Calculations on HgZn2Se2Te (space group Cm) with r2SCAN yield a highest zone-center phonon frequency of the computed cell of 210.5 1/cm.

With PBEsol, we obtain for ZnSrO2 (space group R-3m) (+2% biaxial strain in the (10-10) plane, other dimensions held) (remark: without LO-TO splitting) a highest phonon wavenumber at q = 0 (without LO–TO splitting) of 727 1/cm.

Calculations on CuPd2Sc (space group P4/mmm) with PBEsol yield a direction-averaged ρλ of 44.87 10⁻¹⁶ Ω m², a (ρλ)_ab of 49.31 10⁻¹⁶ Ω m², a ρλ along the c-axis of 38.03 10⁻¹⁶ Ω m², a Voigt-Reuss-Hill Poisson ratio ν_VRH of 0.321, a polycrystalline longitudinal elastic wave velocity vl of 5.167 km s⁻¹ and an aggregate shear-wave velocity VS of 2.655 km s⁻¹.

Calculations on Si4C3Ge (space group I-42m) (-0.8% uniaxial strain along [001]) with LDA yield a calculated E_gap of 0.00 eV.

Calculations on Pb3Sn2Si3 (space group Amm2) with PBEsol (remark: doubtful: the cell and its end members may not have kept one structure) yield a Sn5Si3–Pb5Si3 mixing energy (Amm2 endmembers as reference) of 44.47 meV atom⁻¹.

Calculations on Sn2CdPbSe4 (space group P2/m) (+0.8% biaxial strain in the (001) plane) with LDA yield an E_strain of 0.813 meV atom⁻¹ and a half-trace of the in-plane stress tensor (compression negative) of 0.640 GPa.

With PET-OMat-S (machine-learned potential), we obtain for InCoPt2 (space group P4/mmm) (remark: without LO-TO splitting) a highest phonon wavenumber at q = 0 (without LO–TO splitting) of 190 1/cm.

With DD-RSH-CAM, we obtain for AlAgSiS4 (space group I-4) a calculated minimum vertical band gap of 4.829 eV.

Calculations on SnV2 (space group I4/mmm) with r2SCAN (remark: without LO-TO splitting) yield a highest phonon wavenumber at q = 0 (without LO–TO splitting) of 266 1/cm.

Calculations on AgRh2Y3 (space group P4/mmm) (-1.5% biaxial strain in the (001) plane) with WC (remark: doubtful) yield a mean density of states in a window of roughly ±0.2 eV centred on EF of 0.736 states/eV per atom and an E_strain of 4.631 meV atom⁻¹.

Calculations on PtPd2Nb (space group P4/mmm) with MS-B86bl yield a calculated E_gap of 0.00 eV.

With r2SCAN, we obtain for AlGa4BAs6 (space group P3m1) (remark: doubtful) a lattice thermal conductivity in the c direction at 300 K of 14.27 W/(m K).